Computed values

Task: estimate the r2SCAN meta-GGA result for Zn2PtO4 [Imma, no. 74].
Answer: computed band gap 1.00 eV